According to r²SCAN, Ni2VGe (space group P63/mmc) has an enthalpy of formation of -0.3 eV atom⁻¹.
According to r2SCAN+rVV10, NbS4 (space group P-1) (nonmagnetic calculation) has an enthalpy of formation of -0.7 eV atom⁻¹.
At the r²SCAN level, Nb5N4 (space group Pm) shows an enthalpy of formation of -1.2 eV atom⁻¹.
At the r2SCAN+rVV10 level, Ta2Ni5Ir2Se (space group P4/nmm) (nonmagnetic calculation) shows an enthalpy of formation of -0.4 eV atom⁻¹.
According to r2SCAN+rVV10, Lu2SnO4 (space group C2/c) has an enthalpy of formation of -3.2 eV atom⁻¹.
Experiment gives P4O10 (hexagonal, R3c) a formation enthalpy of -2984 kJ/mol (298 K). According to r²SCAN, P2O5 (phosphorus pentoxide) (space group I-4) has an enthalpy of formation of -2.1 eV atom⁻¹.
According to r2SCAN+rVV10, YCr2As3 (space group P63/mcm) has an enthalpy of formation of -0.7 eV atom⁻¹.
At the r²SCAN level, Ti2Fe2Co2SnGe (space group P-4m2) shows an enthalpy of formation of -0.3 eV atom⁻¹.
According to r²SCAN, Mn2Au3Si (space group P4/nmm) has an enthalpy of formation of -0.2 eV atom⁻¹.
At the r²SCAN level, Ti3TaFe4Sb4 (space group P-43m) shows an enthalpy of formation of -0.3 eV atom⁻¹.
At the r²SCAN level, Hf4PtSi5 (space group C2/m) shows an enthalpy of formation of -0.8 eV atom⁻¹.
At the r²SCAN level, LiTi(CN2)2 (space group Pbcn) shows an enthalpy of formation of -0.6 eV atom⁻¹.